[r²SCAN] Mn3CuAg (space group #129): root-mean-square Fermi velocity = 4.17 10⁵ m/s
[r²SCAN] Mg5Pd4As3 (space group #215): formation energy = -0.5 eV/atom
[Boltzmann equation in PET-MAD, on a structure that the potential relaxed and DFT didn't] CaTeS3 (space group #19), temperature: 300: mean lattice thermal conductivity at 300 K by the Boltzmann equation in a learned potential = 1.18 W/(m K), lattice thermal conductivity in its best direction at 300 K by the Boltzmann equation in a learned potential = 1.74 W/(m K), lattice thermal conductivity in its worst direction at 300 K by the Boltzmann equation in a learned potential = 0.85 W/(m K), ratio of the best direction's lattice thermal conductivity to the worst's at 300 K by the Boltzmann equation in a learned potential = 2.05, mean lattice thermal conductivity with one isotope of each element at 300 K by the Boltzmann equation in a learned potential = 1.19 W/(m K), mean width of the phonons, as a share of their frequency, at 300 K by the Boltzmann equation in a learned potential = 3.4 %
[GGA-PBEsol] Li3Au3Sn2 (space group #115): volume = 17 Å³/atom
[r2SCAN+D4] AgI (space group P63/mmc): density = 6.19 g/cm³, energy above competing phases = 60 meV/atom [experimental value: AgI (phase not stated): density = 5.68 g/cm³ (298 K)]
[r²SCAN] Li3Tl5Sb (space group #193): share of sunlight that a flat surface absorbs = 28 %, plasmonic quality −ε1/ε2 at 300 nm = 1.66, reflectance at 300 nm = 70 %, transmittance of daylight through a film 10 nm thick = 20 %, contrast of the reflectance between polarisations at 300 nm = 14 points, ratio of the second-greatest to the greatest of the three principal plasma energies = 0.79
[r²SCAN] LiBH4 (space group #19): magnetic moment = 0.0 μB/atom
[r2SCAN with independent particles and HSE06's gap, at 589 nm] Zn(HCO2)(OH) (space group #9), gap: HSE06, wavelength: 589, thickness: 500: refractive index at 589 nm, if that lies below the direct gap = 1.63, birefringence at 589 nm, if that lies below the direct gap = 0.168
[r²SCAN] Rb3TaO4 (space group #59): volume = 22 Å³/atom
[r²SCAN] Ni2CoO4 (space group #65): volume = 9 Å³/atom
[HSE] CPN3 (space group #167) (remark: without LO-TO splitting): highest zone-center phonon = 1452 cm-1
[r2SCAN+rVV10] BaPtSb (space group #194): energy above competing phases = 7 meV/atom, states at Fermi level = 0.90 per eV per atom